First-principles data

[r2SCAN] ordered Hf₀.₅Ti₀.₅MoSi₂(100) surface in C2/m, 18.8 Å film: mean distance to the nearest neighbour = 2.496 Å, distance between the film's outermost nuclei = 17.49 Å, shortest distance between two atoms = 2.358 Å
[PBE] GaSe, sheet: mean distance to the nearest neighbour = 2.480 Å, height between the outermost atoms = 5.313 Å, lattice constant a = 3.822 Å, lattice constant b = 22.53 Å, mean distance from Se to its 3 nearest neighbours = 2.508 Å
[PBE] orthorhombic manganese phosphide(001) surface, 8.8 Å film: mean distance to the nearest neighbour = 2.274 Å, distance between the film's outermost nuclei = 8.015 Å, shortest distance between two atoms = 2.242 Å
[r2SCAN] hcp copper(0001) surface, 10.3 Å film: mean distance to the nearest neighbour = 2.523 Å, distance between the film's outermost nuclei = 8.230 Å, shortest distance between two atoms = 2.522 Å
[PBEsol] InCu₂ScO₄(010) surface in C2/m, 6.5 Å film: mean distance to the nearest neighbour = 1.876 Å, distance between the film's outermost nuclei = 4.905 Å, shortest distance between two atoms = 1.812 Å
[PBEsol] cobalt aluminide(11-20) surface in P-6m2, 5.4 Å film: mean distance to the nearest neighbour = 2.356 Å, distance between the film's outermost nuclei = 4.296 Å, shortest distance between two atoms = 2.337 Å
[PBEsol] BiZn(010) surface in Pbca, 7.9 Å film: mean distance to the nearest neighbour = 2.704 Å, distance between the film's outermost nuclei = 5.690 Å, shortest distance between two atoms = 2.629 Å
[rev-vdW-DF2] NiFe₂Se₃ in P2₁/m, isolated sheet, 1 layer: mean distance to the nearest neighbour = 2.288 Å, height between the outermost atoms = 3.151 Å, lattice constant a = 3.602 Å, lattice constant b = 10.95 Å
[PBEsol] dhcp Pd in P63/mmc, (0001) surface, 6.8 Å film: mean distance to the nearest neighbour = 2.733 Å, distance between the film's outermost nuclei = 4.484 Å, shortest distance between two atoms = 2.733 Å
[PBEsol] FeCo(010) surface in Cmmm, 12.0 Å film: mean distance to the nearest neighbour = 2.400 Å, distance between the film's outermost nuclei = 10.11 Å, shortest distance between two atoms = 2.358 Å
[PBE] L12 Ir₃Zr(111) surface in Pm-3m, 6.9 Å film: mean distance to the nearest neighbour = 2.752 Å, distance between the film's outermost nuclei = 4.567 Å, shortest distance between two atoms = 2.739 Å
[PBEsol] β-copper gallium oxide(100) surface, 8.0 Å film: mean distance to the nearest neighbour = 1.848 Å, distance between the film's outermost nuclei = 6.307 Å, shortest distance between two atoms = 1.790 Å
[PBEsol] MoHfN₂(11-20) surface in P-6m2, 6.0 Å film: mean distance to the nearest neighbour = 2.063 Å, distance between the film's outermost nuclei = 4.523 Å, shortest distance between two atoms = 1.995 Å
[PBEsol] rock-salt indium nitride(001) surface, 7.0 Å film: mean distance to the nearest neighbour = 2.301 Å, distance between the film's outermost nuclei = 4.609 Å, shortest distance between two atoms = 2.298 Å
[PBEsol] palladium diselenide(100) surface in Pa-3, 6.2 Å film: mean distance to the nearest neighbour = 2.464 Å, distance between the film's outermost nuclei = 4.631 Å, shortest distance between two atoms = 2.438 Å
[PBEsol] cadmium antimonide(001) surface in Pbca, 4.3 Å film: mean distance to the nearest neighbour = 2.734 Å, distance between the film's outermost nuclei = 2.276 Å, shortest distance between two atoms = 2.734 Å